Calculated properties

Q: What does rev-vdW-DF2 give for TiBr4 adsorbed on the bare (110) facet of W (coverage 0.88 per nm², reacted: split into TiBr2 (on W) and 2 × Br (on W), 2 Br-Ti bonds opened) (remark: the same calculation in r2SCAN+rVV10 missed its lab check; other products may be lower)?
A: The reactive adsorption energy from the gas (negative if exothermic) is -4.25 eV.